First-principles data

Q: What does HSE06 (partly with r2SCAN force constants) + T-matrix and Boltzmann transport give for magnesium at the indium position (Mg_In) in bixbyite In2O3 (indium site of C2 point symmetry, charge q = -1, scattering from mobile carriers omitted, [defect] = 1 × 10²⁶ m⁻³) (remark: the same calculation in r2SCAN missed its lab check on dopants that give free carriers)?
A: The κ_lat at 300 K with the defects modeled as pure mass disorder is 12.3 W/(m·K).

Q: What does HSE06 (partly with r2SCAN force constants) + T-matrix and Boltzmann transport give for Mn on Si's site in 3C-SiC [F-43m] (charge +1, 2 unpaired electrons, no free-carrier scattering, 1e20 defects/cm³) (remark: the same calculation in r2SCAN missed its lab check on dopants that give free carriers; leaves out scattering by the defect's spin or reorientation; may not be converged in the phonon mesh; from a small supercell, whose images affect the defect strongly)?
A: The κ_lat at 300 K with the defects modeled as pure mass disorder is 342 W/(m·K).